First-principles data

| compound | symmetry | system | functional | atomic volume [Å³ per atom] |
|---|---|---|---|---|
| ordered Ge0.25Si0.75 | Pmn2_1 | -1.5% equibiaxial strain in (001) | DFT (LDA) | 19.7 |